Simulation summary

* NbTaO2Br4I2 [Cm], uniaxial strain ∥ [001]: +1.6%, transverse dimensions constant: vdW-DF-cx calculated direct band gap 0.927 eV
* TiHf2GeC4 [P3m1]: AM05 calculated E_g 0.79 eV